DFT results

ClLaOPbS (space group Pm, No. 6) by r²SCAN (remark: doubtful: the cell and its end members may not have kept one structure) -> alloy formation enthalpy from the P21/m parent compounds LaPbO2Cl and LaPbS2Cl 47.01 meV atom⁻¹